{"compound": "amorphous InGaZnO4 (a-InGaZnO4)", "system": "O atom (bonded to 1 In, 1 Ga and 2 Zn; to 1 In, 2 Ga and 1 Zn without the defect; 3.52 Å from the defect) at an O vacancy holding two H (charge +2; as one H on metal and a hydroxyl; the missing O was bonded to 2 In and 1 Zn; nearest metals In at 2.0 Å, In at 2.3 Å, Zn at 2.7 Å, Ga at 3.4 Å and Ga at 3.6 Å)", "method": "DFT-r2SCAN", "remark": "not checked against measurements; a learned potential made the glass; the structure isn't a minimum in HSE06; without the cell's charged background, about 0.2 eV higher per unit of positive charge; with the core hole its sign may differ", "O 1s binding energy shift without final-state effects, relative to the O average in the defect-free film [eV]": -0.34, "initial-state contribution to the O 1s binding energy shift, referenced to the same atom with no defect present [eV]": -0.09}
{"compound": "amorphous In-Ga-Zn-O (In:Ga:Zn = 4:1:1)", "system": "O atom (bonded to 4 In; 3.88 Å from the defect) at an O vacancy holding one H (charge -1; as H on metal; the missing O was bonded to 3 In and 1 Zn; nearest metals Ga at 1.7 Å, In at 1.7 Å, In at 2.5 Å, In at 2.9 Å and Zn at 3.2 Å)", "method": "DFT-r2SCAN", "remark": "not checked against measurements; a learned potential made the glass; metals trap two of the electrons, and in HSE06 such forms are almost never as stable as charge +1; without the cell's charged background, about 0.2 eV higher per unit of positive charge; with the core hole its sign may differ", "O 1s binding energy shift without final-state effects, relative to the O average in the defect-free film [eV]": -0.15, "initial-state contribution to the O 1s binding energy shift, referenced to the same atom with no defect present [eV]": -0.18}
{"compound": "amorphous In-Ga-Zn-O (In:Ga:Zn = 5:1:6)", "system": "O atom (bonded to 1 In and 3 Zn; 2.92 Å from the defect) at an O vacancy holding one H (charge +1; as H on metal; the missing O was bonded to 2 In and 2 Zn; nearest metals Zn at 2.0 Å, In at 2.3 Å, Zn at 2.4 Å, In at 2.5 Å and Zn at 2.9 Å)", "method": "DFT-r2SCAN", "remark": "not checked against measurements; a learned potential made the glass; without the cell's charged background, about 0.2 eV higher per unit of positive charge; with the core hole its sign may differ", "O 1s binding energy shift without final-state effects, relative to the O average in the defect-free film [eV]": 0.31, "initial-state contribution to the O 1s binding energy shift, referenced to the same atom with no defect present [eV]": -0.11}
{"compound": "amorphous In-Ga-Zn oxide (In:Ga:Zn = 2:1:1)", "system": "O atom (bonded to 3 In and 1 Zn; 3.78 Å from the defect) at an O vacancy (charge +2; the missing O was bonded to 4 In; nearest metals In at 2.1 Å, In at 2.2 Å, In at 2.6 Å, In at 2.9 Å and In at 3.5 Å)", "method": "DFT-r2SCAN", "remark": "not checked against measurements; a learned potential made the glass; without the cell's charged background, about 0.2 eV higher per unit of positive charge; with the core hole its sign may differ", "O 1s binding energy shift without final-state effects, relative to the O average in the defect-free film [eV]": -0.14, "initial-state contribution to the O 1s binding energy shift, referenced to the same atom with no defect present [eV]": 0.04}
{"compound": "amorphous In-Ga-Zn oxide (In:Ga:Zn = 1:3:2)", "system": "O atom (bonded to 1 Ga and 2 Zn; 3.56 Å from the defect) at interstitial H (charge +1; as a hydroxyl; nearest metals Ga at 2.4 Å, Ga at 2.5 Å, Ga at 2.5 Å, Ga at 2.7 Å and In at 3.2 Å)", "method": "DFT-r2SCAN", "remark": "not checked against measurements; a learned potential made the glass; without the cell's charged background, about 0.2 eV higher per unit of positive charge; with the core hole its sign may differ", "O 1s binding energy shift without final-state effects, relative to the O average in the defect-free film [eV]": 0.15, "initial-state contribution to the O 1s binding energy shift, referenced to the same atom with no defect present [eV]": 0.57}
{"compound": "amorphous indium-gallium oxide (3:1 In:Ga)", "system": "O atom (bonded to 2 In and 1 Ga; 3.38 Å from the defect) at interstitial H (charge -1; as a hydroxyl; nearest metals In at 2.6 Å, In at 2.6 Å, In at 2.7 Å, Ga at 2.8 Å and Ga at 2.9 Å)", "method": "DFT-r2SCAN", "remark": "not checked against measurements; a learned potential made the glass; it may ionize in a larger cell; metals trap two of the electrons, and in HSE06 such forms are almost never as stable as charge +1; without the cell's charged background, about 0.2 eV higher per unit of positive charge; with the core hole its sign may differ", "O 1s binding energy shift without final-state effects, relative to the O average in the defect-free film [eV]": 0.17, "initial-state contribution to the O 1s binding energy shift, referenced to the same atom with no defect present [eV]": -0.17}
{"compound": "amorphous In-Ga-Zn-O (In:Ga:Zn = 1:2:1)", "system": "O atom (of a hydroxyl; neighbours Ga at 1.86 Å (which has 5 O), In at 2.14 Å (6 O), In at 2.61 Å (4 O); H at 1.006 Å; 1.01 Å from the defect) at interstitial H (charge -1; as a hydroxyl; nearest metals Ga at 2.3 Å, In at 2.4 Å, Ga at 2.6 Å, Zn at 2.6 Å and In at 2.6 Å)", "method": "DFT-r2SCAN", "remark": "not checked against measurements; a learned potential made the glass; metals trap two of the electrons, and in HSE06 such forms are almost never as stable as charge +1; includes a lasting rearrangement of the glass; without the cell's charged background, about 0.2 eV higher per unit of positive charge; with the core hole its sign may differ", "O 1s binding energy shift without final-state effects, relative to the O average in the defect-free film [eV]": 0.50, "initial-state contribution to the O 1s binding energy shift, referenced to the same atom with no defect present [eV]": 0.88}
{"compound": "amorphous In-Ga-Zn-O (In:Ga:Zn = 3:1:1)", "system": "O atom (bonded to 3 In and 1 Ga; to 4 In without the defect; 3.76 Å from the defect) at interstitial H (charge -1; as a hydroxyl; nearest metals In at 2.7 Å, In at 2.8 Å, In at 2.9 Å, In at 3.0 Å and Zn at 3.1 Å)", "method": "DFT-r2SCAN", "remark": "not checked against measurements; a learned potential made the glass; metals trap two of the electrons, and in HSE06 such forms are almost never as stable as charge +1; includes a lasting rearrangement of the glass; without the cell's charged background, about 0.2 eV higher per unit of positive charge; with the core hole its sign may differ", "O 1s binding energy shift without final-state effects, relative to the O average in the defect-free film [eV]": -0.51, "initial-state contribution to the O 1s binding energy shift, referenced to the same atom with no defect present [eV]": -0.21}